Simulation summary

Compound & Space group & Functional & Remark & Net moment [μB/atom] \\
\hline
Nb2SeO6 & P1 & r2SCAN+rVV10 & - & 0.00 \\
Cu2NiGeS4 & Fmm2 & r²SCAN & the magnetic order is undecided & 0.00 \\
Mo2TaO6 & P4_2nm & HSE06 & - & 0.00 \\
ZrBi2CaS6 & Fdd2 & r²SCAN & - & 0.00 \\
PdHf5Ca & P4/nmm & r²SCAN & - & 0.00 \\
NbSc2LaS6 & P-1 & r2SCAN+rVV10 & - & 0.00 \\
CaYMn2O6 & Pmc21 & r²SCAN & - & 0.70 \\
YSm2LiTe5 & C2/m & r²SCAN & 4f moments left out & 0.00 \\
ZnH2 & I-42d & r²SCAN & - & 0.00 \\
Hf2Sc6H15 & Imm2 & r²SCAN & - & 0.00 \\
VLiO2 & I4_1/amd & r2SCAN+U & - & 0.00 \\
AcCrGe3 & P63/mmc & r²SCAN & - & 0.00 \\
V3Mn4C5 & P-3m1 & r²SCAN & - & 0.00 \\
Sr-åkermanite (MgSr2Si2O7) & - & r²SCAN & - & 0.00 \\
AlCo9 & P4/m & r²SCAN & - & 1.66 \\
NaMn3AlO8 & P-1 & HSE06 & - & 0.00 \\